{"compound": "amorphous SiOCN containing 11 atomic percent hydrogen (modeled as Si₄₀O₄₀N₁₈C₁₀H₁₄)", "system": "reaction Si-C + H2 → Si-H + H-C of one molecule with one Si-C bond, at one 1.83 Å bond picked as typical, with the attacked Si bonded to 1 O, 1 N and 2 C, and the leaving C to 4 Si at angles of 105°, 107° and 117° to the bond", "method": "rev-vdW-DF2 on r2SCAN+rVV10 geometries", "remark": "the same calculation in r2SCAN+rVV10 missed its lab check on reaction energies; the glass is a bond-switching model", "ΔEr with respect to the isolated gas molecule and the empty glass host (exothermic if < 0) [eV]": 0.70}
{"compound": "amorphous SiO2 with 4.1 OH per nm²", "system": "diethylzinc adsorbed on a full inhibitor layer of (dimethylamino)trimethylsilane (bound by SiMe3(NMe2) + H* → SiC3H9* + C2H7N; 2.8 per nm²), less one molecule per cell,, 1.45 nm² cell", "method": "r2SCAN+rVV10", "remark": "not checked against measurements; one patch of a glass that a learned potential made; the slab has a lower form", "ΔE_ads for the molecularly adsorbed state (negative = stable) [eV]": -0.78}
{"compound": "amorphous indium gallium zinc oxide with an atomic ratio of In:Ga:Zn = 2:1:1", "system": "O atom (bonded to 2 In and 2 Zn; 3.78 Å from the defect) at an O vacancy holding two H (charge 0; as two H on metals; the missing O was bonded to 2 In and 2 Zn; nearest metals Zn at 2.0 Å, In at 2.1 Å, In at 2.2 Å, Zn at 2.5 Å and Zn at 3.4 Å)", "method": "HSE06 on r2SCAN geometries", "remark": "such values missed their lab check; a learned potential made the glass", "C_Q (e²qQ/h) of ¹⁷O [MHz]": -2.93}
{"compound": "amorphous indium gallium zinc oxide with an atomic ratio of In:Ga:Zn = 1:3:2", "system": "O atom (bonded to 1 In, 1 Ga and 2 Zn; 3.17 Å from the defect) at interstitial H (charge +1; as a hydroxyl; nearest metals Zn at 2.4 Å, In at 2.4 Å, Zn at 2.5 Å, Zn at 2.7 Å and Zn at 2.7 Å)", "method": "LAK on r2SCAN geometries", "remark": "such values missed their lab check; a learned potential made the glass", "C_Q (e²qQ/h) of ¹⁷O [MHz]": -3.72}
{"compound": "Mn-doped tetragonal (P42/nmc) HfO₂ with Mn on 9.38% of cation sites and compensating vacancies on 4.69% of O sites", "system": "zero external stress, random alloy modelled by one Hf₂₉Mn₃O₆₁ SQS", "method": "DFT (PBEsol)", "remark": "the same calculation in r2SCAN+rVV10 missed its lab check; the tetragonal cell is distorted, and is tetragonal only on average", "mean static k value at fixed strain": 26.8, "lowest eigenvalue of the clamped static dielectric tensor": 25.3, "intermediate principal component of the static permittivity tensor (clamped)": 27.3, "largest principal static dielectric constant at fixed strain": 27.7}
{"compound": "H2O2 adsorbed on bare Si0.5Ge0.5(100), with buckled dimers (p(2×2))", "system": "coverage 0.82 per nm², intact", "method": "HSE06-D3//r2SCAN+rVV10", "remark": "the same calculation in r2SCAN+rVV10 missed its lab check; one random arrangement of the alloy; at best metastable, as a reacted form is lower in r2SCAN+rVV10", "Ead (negative values indicate attraction to the surface) [eV]": -0.87}
{"compound": "the gas-phase reaction [Cu(OtBu)]2 → 2 Cu(OtBu)", "method": "a collision-limit estimate on ωB97M-V//PBE0-D3(BJ)", "remark": "not checked against measurements; unsure, as CCSD(T) disagrees", "log10 of an upper bound on the high-pressure rate constant in s⁻¹ at 200 °C": -5.0, "log10 of an upper bound on the high-pressure rate constant in s⁻¹ at 300 °C": -0.8, "log10 of an upper bound on the high-pressure rate constant in s⁻¹ at 400 °C": 2.2}
{"compound": "α-CaF₂", "system": "tungsten on the calcium site (W(Ca))", "method": "DD-RSH-CAM", "emission bandwidth at 300 K for electron capture by a center of charge +3 [eV]": 1.09}
{"compound": "reaction TiBr* → Ti* + Br* on Si-terminated C54-TiSi2(111) precovered with 8.8 Si per nm²", "system": "in-plane cell area 1.36 nm²", "method": "harmonic transition-state theory on rev-vdW-DF2", "remark": "this method missed its lab check on clean surfaces' barriers", "log10 of the rate constant of the forward reaction in s⁻¹ at 200 °C": 1.5, "log10 of the rate constant of the forward reaction in s⁻¹ at 300 °C": 3.3, "log10 of the rate constant of the forward reaction in s⁻¹ at 400 °C": 4.6, "300 °C reverse rate constant per site at unit coverages, log10(k/s⁻¹)": 10.7}
{"compound": "amorphous indium gallium zinc oxide with an atomic ratio of In:Ga:Zn = 3:1:2", "system": "In atom (bonded to 6 O at 2.11 to 2.32 Å), pristine, quenched model 5", "method": "HSE06 on r2SCAN geometries", "remark": "such values missed their lab check, which had only other elements; a learned potential made the glass", "C_Q (e²qQ/h) of ¹¹⁵In [MHz]": 128}
{"compound": "formation of PtH(CH₃)Cl₂(CO) from PtCl₂(CO) and CH₄ by gas-phase oxidative addition", "method": "transition-state theory with Eckart tunneling on ωB97M-V//ωB97X-D3(BJ)", "remark": "this method missed its lab check on rates; may be far slower at low pressure", "base-10 logarithm of the high-pressure-limit probability of reaction per collision at 100 °C": -9.9, "base-10 logarithm of the high-pressure-limit probability of reaction per collision at 200 °C": -8.6, "base-10 logarithm of the high-pressure-limit probability of reaction per collision at 300 °C": -7.7, "base-10 logarithm of the high-pressure-limit probability of reaction per collision at 400 °C": -7.0}
{"compound": "gaseous HfH2F⁻", "system": "singlet, anion of: fluorodihydridohafnium", "method": "r2SCAN-D4//ωB97X-D3(BJ)", "ΔE_elec(triplet − singlet) [eV]": 0.18}
{"compound": "MoSi2", "space_group": "I4/mmm", "system": "Ru migration by the vacancy mechanism, on Mo's site, paired with a vacancy of Mo", "method": "optB86b-vdW on r2SCAN geometries", "remark": "the same calculation in r2SCAN missed its lab check; may not be converged with the cell's size; an upper bound", "activation energy of diffusion at a fixed vacancy concentration [eV]": 5.67}
{"compound": "shorted MIM capacitor with a wurtzite AlN(0001) dielectric and Pt(110) electrodes", "system": "idealized single-domain stack with sharp interfaces, film of 8 cation planes, its in-plane lattice imposed on cubic close-packed Pt", "method": "RPBE on r2SCAN+rVV10 geometries", "remark": "the same calculation in r2SCAN+rVV10 missed its lab check; an electrode reconstructed; includes any change in the interface's bonding", "electron barrier with polarization pointing away from the electrode minus that with it pointing toward the electrode [eV]": 0.14}
{"compound": "α-quartz GeO₂", "system": "hydrogen interstitial (Hᵢ), charge 0, spin 1/2, about C1 symmetry, nucleus: O with 1 H at 0.98 Å and 1 Ge at 1.78 Å, 2.24 Å from the atom with the most spin", "method": "HSE06 hybrid DFT", "remark": "this charge is never the stable one", "integrated p spin density inside the atomic PAW sphere [electrons]": 0.061}
{"compound": "gas-phase reaction HfCl(OH)3 → HfCl(OH)2 + OH", "method": "ωB97M-V//PBE0-D3(BJ)", "remark": "not checked against measurements", "bond dissociation enthalpy at 298 K [kJ mol⁻¹]": 544.6, "reaction Gibbs energy, ΔrG, at T = 298 K and p = 1 bar [kJ mol⁻¹]": 500, "reaction Gibbs energy, ΔrG, at T = 500 K and p = 1 bar [kJ mol⁻¹]": 471, "reaction Gibbs energy, ΔrG, at T = 700 K and p = 1 bar [kJ mol⁻¹]": 443}
{"compound": "the aqueous oxidation of the Ge-Si bond of GeH(GeH3)(SiH3)-SiH3 (a cluster model of SiGe) by HO2⁻", "system": "3 further explicit waters, etchant at 1 mol/L, multistep oxidation", "method": "PBE0-D3(BJ)/SMD//B3LYP-D4", "remark": "this method missed its lab check", "Gibbs free energy of the reactant complex relative to the separated reactants at 25 °C [kJ mol⁻¹]": 19.8, "Gibbs free energy of the first transition state (Si-O bond formation) relative to the separated reactants at 25 °C [kJ mol⁻¹]": 37.0, "ΔG for forming the first intermediate from the separated reactants at 25 °C, prior to bond cleavage [kJ mol⁻¹]": 11.0, "Gibbs energy of the second reaction intermediate referenced to the infinitely separated reactants (after bond scission, with no group in its place, 25 °C) [kJ mol⁻¹]": 14.9, "Gibbs energy of the third transition state relative to the separated reactants (Ge-O forms and O-O breaks, 25 °C) [kJ/mol]": 46.8, "ΔG(separated reactants → product complex) at 25 °C [kJ mol⁻¹]": -390.4}
{"compound": "La-doped m-Hf₀.₅Zr₀.₅O₂ (P21/c), 6.25 cat% La, with 1.56% compensating O vacancies", "system": "epitaxially strained to the (111) plane of the polar phase at +1% biaxial strain, in its own lowest-energy orientation, single Hf₁₅Zr₁₅La₂O₆₃ SQS", "method": "r2SCAN meta-GGA", "remark": "not checked against measurements", "energy above the polar Pca2_1 film [meV per formula unit]": 29.6}
{"compound": "Si-I", "system": "substitutional niobium (Nb(Si))", "method": "HSE06 hybrid DFT", "shortest Nb–Si separation, defect charge +1 [Å]": 2.45, "distance of the Nb atom from the lattice site, charge +1 [Å]": 0.87, "shortest Nb–Si separation, defect charge 0 [Å]": 2.44, "distance of the Nb atom from the lattice site, charge 0 [Å]": 0.67, "shortest Nb–Si separation, defect charge -1 [Å]": 2.45, "distance of the Nb atom from the lattice site, charge -1 [Å]": 0.13}
{"compound": "bare W(110)", "system": "triethylaluminium adsorbed on a full inhibitor layer of (dimethylamino)trimethylsilane (bound by SiMe3(NMe2) → SiC5H14N* + ½ H2; 2.0 per nm²), 1.48 nm² cell", "method": "transition-state theory on r2SCAN+rVV10", "remark": "not checked against measurements; with estimated vibrations", "Arrhenius parameter Ea of molecular desorption at 250 °C [eV]": 0.56, "log₁₀ of the Arrhenius prefactor for desorption of the intact molecule, in s⁻¹, at 250 °C": 17.5, "base-10 logarithm of the rate constant for desorption of the intact molecule in s⁻¹ at 150 °C": 10.8, "base-10 logarithm of the rate constant for desorption of the intact molecule in s⁻¹ at 250 °C": 12.1, "base-10 logarithm of the rate constant for desorption of the intact molecule in s⁻¹ at 350 °C": 13.0}
{"compound": "hydrogenated amorphous SiC with 42 atomic percent hydrogen (simulated as Si₄₀C₄₄H₆₀)", "system": "reaction Si-Si + H2O → Si-OH + H-Si of one molecule with one Si-Si bond, at one 2.4 Å bond selected for low transition-state energy, attacked Si coordinated by 3 C and 1 Si, leaving Si by 3 C and 1 Si, its other bonds at 96°, 101° and 118° to the breaking bond", "method": "r2SCAN on r2SCAN+rVV10 geometries", "remark": "barely checked against measurements; the glass is a bond-switching model; other bonds change too; probably about 0.2 eV too low, to judge by coupled cluster on molecules", "transition-state energy relative to the gas-phase molecule and pristine glass [eV]": 1.47, "activation energy Ea from the lowest-energy pre-reaction state at the bond [eV]": 1.71}
{"compound": "reaction cyclo[C(C(C)(CH2))CCC(CH2)CHCH]* → cyclo[C(CC)CCC(CH2)CHCH]* + CH2* on Ru(10-15)", "method": "harmonic transition-state theory on RPBE//rev-vdW-DF2", "log10 of the rate constant of the forward reaction in s⁻¹ at 200 °C": -1.3, "log10 of the rate constant of the forward reaction in s⁻¹ at 300 °C": 1.3, "log10 of the rate constant of the forward reaction in s⁻¹ at 400 °C": 3.1, "300 °C reverse rate constant per site at unit coverages, log10(k/s⁻¹)": 3.2}
{"compound": "the gas-phase ligand exchange MoO2Cl2 + SiH2Cl2 → MoH(O)2Cl + SiHCl3", "method": "PBE0-D3(BJ)//ωB97X-D3(BJ)", "remark": "not checked against measurements", "activation enthalpy at 298 K relative to the separated reactants on the singlet surface [kJ mol⁻¹]": 90.7}
{"compound": "hydroxylated monoclinic HfO₂(-111) surface (2.3 terminal OH/nm², 2.3 bridging OH/nm²)", "system": "O atom (in C9H17HfN2O3; bonded to O and C) of the adsorbed product of the step O-Hf(C5H5)(NMe2)2* + O3 → O-Hf(C5H5)(NMe2)(NMeCH2-OOOH)* (earlier: HfCp(NMe2)3 binds at O-H and loses NMe2 as HNMe2), surface coverage 0.76 nm⁻²", "method": "r2SCAN on r2SCAN+rVV10 geometries", "remark": "the product may have lower forms", "Bader charge on O in the ground state [e]": -0.52}
{"compound": "TS1 structure on the aqueous-phase pathway for Si–N scission of Si(CH₃)(NH₂)₂-NHSiH₃ (a molecular model of SiCN) by the OH⁻ anion", "system": "3 further explicit waters, etchant at 1 mol/L, associative path; at this point: Si-O forms", "method": "ωB97M-V/SMD//B3LYP-D4", "Si–N(leaving group) Wiberg bond index": 0.74, "IAO-derived charge of the silicon center [e]": 1.64, "IAO charge on the leaving N [e]": -1.18, "Wiberg bond order of the Si–O bond being formed": 0.20}
{"compound": "(11-20)-oriented 180° domain wall in BeO with the wurtzite structure", "system": "armchair 180° wall, a-lattice strained biaxially by +2%, ⊥ Ps", "method": "DFT (PBEsol)", "remark": "not checked against measurements", "DW energy [mJ/m²]": 231.1, "ΔE‡ for a one-step displacement of the whole domain wall, per wall area [mJ/m²]": 251.8, "polarization jump across the domain wall [μC cm⁻²]": 235.9}
{"compound": "gas-phase dissociative ionization e⁻ + SnMe(OH)2 → SnMe(OH)⁺ + OH + 2 e⁻", "method": "r2SCAN-D4//ωB97X-D3(BJ)", "remark": "not checked against measurements", "thermochemical reaction threshold ΔE(0 K) [eV]": 10.59}
{"compound": "gas-phase reaction MoO3 → MoO2 + O", "method": "ωB97M(2)//PBE0-D3(BJ)", "remark": "not checked against measurements", "ΔrH(298 K) [kJ mol⁻¹]": 586.7}
{"compound": "TiCl₄ on clean IrO₂(110)", "system": "adsorbed as the whole molecule, 0.83 per square nanometre", "method": "rev-vdW-DF2", "remark": "may include a relaxation of the slab itself; partly dissociated, with a bond stretched by over 18%; the thin slab distorts; at best metastable, as a reacted form is lower in r2SCAN+rVV10", "shortest Ti-Ir bond length between adsorbate and surface [Å]": 2.51}
{"compound": "ordered Hf₀.₅Zr₀.₅O₂", "space_group": "Cmmm", "system": "titanium on the hafnium site (Ti(Hf))", "method": "HSE06 hybrid DFT", "remark": "this method missed its lab check on levels", "0–0 transition energy for hole capture starting from charge state -1 [eV]": 3.56, "relaxation energy E_rel (hole capture, initial charge -1) [eV]": 1.19, "mean phonon energy ħω for hole capture at q = -1 [meV]": 75, "lower limit on the Huang–Rhys factor for hole capture by a center of charge -1": 15.7, "ΔEb (classical, nonradiative hole capture, q = -1) [eV]": 1.18, "emission peak energy for radiative hole capture in charge state -1 [eV]": 2.37}
{"compound": "dissociative attachment of a free electron to an isolated SbS molecule to form Sb⁻ and S", "method": "CCSD(T)//ωB97X-D3(BJ)", "remark": "not checked against measurements", "thermochemical reaction threshold ΔE(0 K) [eV]": 2.49}
{"compound": "the reaction C2H5* → C2H4* + H* on Al-terminated RuAl(100)", "method": "rev-vdW-DF2", "dTS(C-H), breaking bond [Å]": 2.02, "TS imaginary mode frequency with a frozen slab (absolute value) [cm⁻¹]": 231, "q_Bader(ads) at the TS [e]": -0.85, "ZPE correction to Ea,fwd [eV]": -0.14}